Calculated properties

Task: estimate the PBEsol on r2SCAN+rVV10 geometries result for (001)-oriented polar orthorhombic ZrO2 (space group Pca2_1) between short-circuited (110)-oriented molybdenum electrodes (8 cation planes thick, bcc Mo strained to fit the film, abrupt single-domain model, polarization counted from cubic fluorite, with 1/2 O removed and 1/2 N added for each outermost cation at its top interface, polarized away from the top interface) (remark: not checked against measurements; includes any change in the interface's reconstruction).
Answer: energy change from the stoichiometric interface (relative to O2 and N2 at 0 K, uncorrected) 2.06 eV per O replaced

Q: What does RPBE on r2SCAN+rVV10 geometries give for a polar Pca2_1 Hf0.5Zr0.5O2(001) slab between the O faces of two IrO2(100) electrodes shorted together (8 cation planes thick, ordered alloy, rutile IrO2 strained to fit the film, abrupt single-domain model, polarization counted from cubic fluorite, with 1/2 O removed and 1/2 F added for each outermost cation at its top interface, polarized away from the top interface) (remark: not checked against measurements; the reference film became distorted at an interface; includes any change in the interface's reconstruction)?
A: The energy change from the stoichiometric interface (relative to O2 and F2 at 0 K, uncorrected) is -1.23 eV per O replaced.

Q: What does PBEsol with a finer k-mesh on r2SCAN+rVV10 geometries give for (001)-oriented polar orthorhombic HfO2 (space group Pca2_1) between short-circuited (110)-oriented molybdenum electrodes (8 cation planes thick, bcc Mo strained to fit the film, abrupt single-domain model, polarization counted from cubic fluorite, with 1/2 O removed and 1/2 N added for each outermost cation at its top interface, polarized toward the top interface) (remark: not checked against measurements; includes any change in the interface's reconstruction)?
A: The energy change from the stoichiometric interface (relative to O2 and N2 at 0 K, uncorrected) is 1.93 eV per O replaced.